* Ag1 Ga2 Na1 S4 in I-42m, #121: r2SCAN+D3(BJ) (remark: doubtful: it includes the strain energy of another functional's geometry) formation energy -0.90 eV/atom
* Ag3 Bi1 Te4 in C2/m, #12: DFT (LDA) (remark: doubtful: it includes the strain energy of another functional's geometry) formation energy -0.01 eV/atom
* Be1 Hg1 Mg2 S6 Zn2 in C2, #5: optPBE-vdW formation energy -1.06 eV/atom
* B1 In1 Sb2 in P-4m2, #115: DFT-HSE06 formation energy 0.30 eV/atom